Calculated properties

Q: What does r2SCAN+rVV10 give for C9H15NOS in P-1?
A: The absolute value of eQV_zz/h at the nitrogen nucleus is 5.02 MHz, the highest nuclear quadrupole resonance frequency of nitrogen is 3.79 MHz, the main component Vzz of the EFG tensor at S is 15.9 ×10²¹ V/m², the asymmetry parameter of the electric field gradient at S is 0.48, the absolute value of eQV_zz/h at the sulfur nucleus is 26.7 MHz and the highest nuclear quadrupole resonance frequency of sulfur is 13.8 MHz.

Task: estimate the r2SCAN meta-GGA result for Ti2VNi in P4/mmm.
Answer: absolute value of eQV_zz/h at the vanadium nucleus 4.87 MHz, highest nuclear quadrupole resonance frequency of vanadium 1.04 MHz, main component Vzz of the EFG tensor at Ni -2.16 ×10²¹ V/m², asymmetry parameter of the electric field gradient at Ni 0.00, absolute value of eQV_zz/h at the nickel nucleus 8.46 MHz and highest nuclear quadrupole resonance frequency of nickel 4.23 MHz

Task: estimate the r2SCAN meta-GGA result for LaPd6Zn in P4/mmm.
Answer: absolute value of eQV_zz/h at the zinc nucleus 2.05 MHz and highest nuclear quadrupole resonance frequency of zinc 0.616 MHz

Task: estimate the r2SCAN+rVV10 result for C11H13CuNO6 in P2_1.
Answer: absolute value of eQV_zz/h at the copper nucleus 67.4 MHz and highest nuclear quadrupole resonance frequency of copper 33.9 MHz

Task: estimate the r2SCAN meta-GGA result for ScHf2Zr3N6 in C2/m.
Answer: absolute value of eQV_zz/h at the hafnium nucleus 184 MHz and highest nuclear quadrupole resonance frequency of hafnium 38.9 MHz

Task: estimate the r2SCAN meta-GGA result for LaNiPd2Ga4 in R-3m.
Answer: absolute value of eQV_zz/h at the palladium nucleus 16.9 MHz and highest nuclear quadrupole resonance frequency of palladium 5.06 MHz

Task: estimate the r2SCAN+rVV10 result for BHSe in C2/m.
Answer: absolute value of eQV_zz/h at the hydrogen nucleus 0.137 MHz, highest nuclear quadrupole resonance frequency of hydrogen 0.103 MHz, main component Vzz of the EFG tensor at Se -14.8 ×10²¹ V/m² and asymmetry parameter of the electric field gradient at Se 0.57

Q: What does r2SCAN+rVV10 give for Ba2Pd4GeBi3 in P-4m2?
A: The absolute value of eQV_zz/h at the germanium nucleus is 44.2 MHz and the highest nuclear quadrupole resonance frequency of germanium is 7.37 MHz.

Task: estimate the r2SCAN meta-GGA result for CaMg5Pd2 in Immm.
Answer: absolute value of eQV_zz/h at the palladium nucleus 28.8 MHz and highest nuclear quadrupole resonance frequency of palladium 8.43 MHz

Task: estimate the r2SCAN meta-GGA result for Ca2NiPtZn in Imm2.
Answer: absolute value of eQV_zz/h at the nickel nucleus 19.5 MHz, highest nuclear quadrupole resonance frequency of nickel 10.2 MHz, main component Vzz of the EFG tensor at Zn 8.03 ×10²¹ V/m², asymmetry parameter of the electric field gradient at Zn 0.71, absolute value of eQV_zz/h at the zinc nucleus 23.7 MHz and highest nuclear quadrupole resonance frequency of zinc 6.58 MHz

Q: What does r2SCAN meta-GGA give for LaCoNi2 in R-3m?
A: The absolute value of eQV_zz/h at the cobalt nucleus is 38.5 MHz, the highest nuclear quadrupole resonance frequency of cobalt is 8.26 MHz, the main component Vzz of the EFG tensor at Ni is 4.39 ×10²¹ V/m², the asymmetry parameter of the electric field gradient at Ni is 0.00, the absolute value of eQV_zz/h at the nickel nucleus is 17.2 MHz and the highest nuclear quadrupole resonance frequency of nickel is 8.59 MHz.

Task: estimate the r2SCAN meta-GGA result for CaPd4Ag2 in I4/mmm.
Answer: absolute value of eQV_zz/h at the palladium nucleus 83.3 MHz, highest nuclear quadrupole resonance frequency of palladium 23.6 MHz, main component Vzz of the EFG tensor at Ag -0.98 ×10²¹ V/m² and asymmetry parameter of the electric field gradient at Ag 0.00

Task: estimate the r2SCAN meta-GGA result for TaNb2Ru in P4/mmm.
Answer: absolute value of eQV_zz/h at the niobium nucleus 2.78 MHz, highest nuclear quadrupole resonance frequency of niobium 0.464 MHz, main component Vzz of the EFG tensor at Ru -6.22 ×10²¹ V/m², asymmetry parameter of the electric field gradient at Ru 0.00, absolute value of eQV_zz/h at the ruthenium nucleus 69.2 MHz and highest nuclear quadrupole resonance frequency of ruthenium 20.8 MHz

Q: What does r2SCAN meta-GGA give for ZrTi2NiPd3As4 in Pm?
A: The absolute value of eQV_zz/h at the nickel nucleus is 3.48 MHz and the highest nuclear quadrupole resonance frequency of nickel is 1.75 MHz.

Q: What does r2SCAN+rVV10 give for Ba3NbP3O in Pnma?
A: The absolute value of eQV_zz/h at the oxygen nucleus is 0.314 MHz and the highest nuclear quadrupole resonance frequency of oxygen is 0.089 MHz.

Task: estimate the r2SCAN+rVV10 result for C4HCl2NO2 in P2_1/c.
Answer: absolute value of eQV_zz/h at the nitrogen nucleus 3.27 MHz and highest nuclear quadrupole resonance frequency of nitrogen 2.67 MHz

Q: What does r2SCAN meta-GGA give for Ga2GeSe in I-42d?
A: The absolute value of eQV_zz/h at the germanium nucleus is 2.77 MHz, the highest nuclear quadrupole resonance frequency of germanium is 0.462 MHz, the main component Vzz of the EFG tensor at Se is 0.78 ×10²¹ V/m² and the asymmetry parameter of the electric field gradient at Se is 0.00.

Q: What does r2SCAN meta-GGA give for CsRbSrF4 in I4mm?
A: The absolute value of eQV_zz/h at the rubidium nucleus is 11.6 MHz, the highest nuclear quadrupole resonance frequency of rubidium is 5.81 MHz, the main component Vzz of the EFG tensor at Sr is -0.012 ×10²¹ V/m², the asymmetry parameter of the electric field gradient at Sr is 0.00, the absolute value of eQV_zz/h at the strontium nucleus is 0.088 MHz and the highest nuclear quadrupole resonance frequency of strontium is 0.015 MHz.

Task: estimate the r2SCAN meta-GGA result for HfNiAu in I4mm.
Answer: absolute value of eQV_zz/h at the nickel nucleus 13.2 MHz and highest nuclear quadrupole resonance frequency of nickel 6.60 MHz

Task: estimate the r2SCAN meta-GGA result for MgIn2Ga6 in P6/mmm.
Answer: absolute value of eQV_zz/h at the indium nucleus 38.7 MHz, highest nuclear quadrupole resonance frequency of indium 6.45 MHz, main component Vzz of the EFG tensor at Ga 1.48 ×10²¹ V/m², asymmetry parameter of the electric field gradient at Ga 0.93, absolute value of eQV_zz/h at the gallium nucleus 6.11 MHz and highest nuclear quadrupole resonance frequency of gallium 3.46 MHz

Q: What does r2SCAN meta-GGA give for NaIn(TeO3)2 in Pbca?
A: The absolute value of eQV_zz/h at the indium nucleus is 60.4 MHz and the highest nuclear quadrupole resonance frequency of indium is 9.69 MHz.

Q: What does r2SCAN meta-GGA give for Zr2GeSiSe2 in P-4m2?
A: The absolute value of eQV_zz/h at the germanium nucleus is 62.1 MHz, the highest nuclear quadrupole resonance frequency of germanium is 10.4 MHz, the main component Vzz of the EFG tensor at Si is -5.81 ×10²¹ V/m², the asymmetry parameter of the electric field gradient at Si is 0.00, the main component Vzz of the EFG tensor at Se is -3.04 ×10²¹ V/m² and the asymmetry parameter of the electric field gradient at Se is 0.14.

Q: What does r2SCAN meta-GGA give for Hf2V3Ru in P6_3/mmc?
A: The absolute value of eQV_zz/h at the vanadium nucleus is 1.90 MHz, the highest nuclear quadrupole resonance frequency of vanadium is 0.393 MHz, the main component Vzz of the EFG tensor at Ru is 11.6 ×10²¹ V/m², the asymmetry parameter of the electric field gradient at Ru is 0.00, the absolute value of eQV_zz/h at the ruthenium nucleus is 129 MHz and the highest nuclear quadrupole resonance frequency of ruthenium is 38.7 MHz.

Task: estimate the r2SCAN meta-GGA result for NaGdO2 in I4_1/amd.
Answer: absolute value of eQV_zz/h at the gadolinium nucleus 151 MHz, highest nuclear quadrupole resonance frequency of gadolinium 75.4 MHz, main component Vzz of the EFG tensor at O -0.74 ×10²¹ V/m², asymmetry parameter of the electric field gradient at O 0.78, absolute value of eQV_zz/h at the oxygen nucleus 0.457 MHz and highest nuclear quadrupole resonance frequency of oxygen 0.125 MHz

Q: What does r2SCAN meta-GGA give for MgCoSi in Pnma?
A: The absolute value of eQV_zz/h at the cobalt nucleus is 20.8 MHz, the highest nuclear quadrupole resonance frequency of cobalt is 4.10 MHz, the main component Vzz of the EFG tensor at Si is 3.24 ×10²¹ V/m² and the asymmetry parameter of the electric field gradient at Si is 0.06.

Q: What does r2SCAN meta-GGA give for TaV2Sn in P4/mmm?
A: The absolute value of eQV_zz/h at the vanadium nucleus is 4.59 MHz, the highest nuclear quadrupole resonance frequency of vanadium is 0.984 MHz, the main component Vzz of the EFG tensor at Sn is -10.3 ×10²¹ V/m² and the asymmetry parameter of the electric field gradient at Sn is 0.00.

Task: estimate the r2SCAN meta-GGA result for BaSrGa3 in Cmcm.
Answer: absolute value of eQV_zz/h at the strontium nucleus 6.09 MHz and highest nuclear quadrupole resonance frequency of strontium 0.974 MHz

Q: What does r2SCAN+rVV10 give for PdBrCl in P2_1/c?
A: The absolute value of eQV_zz/h at the chlorine nucleus is 37.5 MHz and the highest nuclear quadrupole resonance frequency of chlorine is 19.7 MHz.

Task: estimate the r2SCAN meta-GGA result for Cu2GaAlSe2S2 in C2.
Answer: absolute value of eQV_zz/h at the aluminum nucleus 1.04 MHz, highest nuclear quadrupole resonance frequency of aluminum 0.310 MHz, main component Vzz of the EFG tensor at Se 14.6 ×10²¹ V/m², asymmetry parameter of the electric field gradient at Se 0.77, main component Vzz of the EFG tensor at S -6.15 ×10²¹ V/m² and asymmetry parameter of the electric field gradient at S 0.98

Q: What does r2SCAN meta-GGA give for CaCo2AsP in I4mm?
A: The absolute value of eQV_zz/h at the cobalt nucleus is 20.5 MHz, the highest nuclear quadrupole resonance frequency of cobalt is 4.33 MHz, the main component Vzz of the EFG tensor at As is 12.2 ×10²¹ V/m², the asymmetry parameter of the electric field gradient at As is 0.00, the absolute value of eQV_zz/h at the arsenic nucleus is 92.0 MHz and the highest nuclear quadrupole resonance frequency of arsenic is 46.0 MHz.

Q: What does r2SCAN+rVV10 give for SrLa2GeN in P4/mmm?
A: The absolute value of eQV_zz/h at the lanthanum nucleus is 166 MHz, the highest nuclear quadrupole resonance frequency of lanthanum is 35.6 MHz, the main component Vzz of the EFG tensor at Ge is 1.24 ×10²¹ V/m², the asymmetry parameter of the electric field gradient at Ge is 0.00, the absolute value of eQV_zz/h at the germanium nucleus is 5.87 MHz and the highest nuclear quadrupole resonance frequency of germanium is 0.978 MHz.

Task: estimate the r2SCAN meta-GGA result for SrNi6Al12 in R-3m.
Answer: absolute value of eQV_zz/h at the nickel nucleus 3.75 MHz and highest nuclear quadrupole resonance frequency of nickel 2.03 MHz